An interstitial Ni atom in orthorhombic Sb2Se3 (space group #62) was studied in HSE06 (remark: a lower state may be missing; this method missed its lab check on levels), where its emission width at 300 K (hole capture at charge 0) equals 0.33 eV.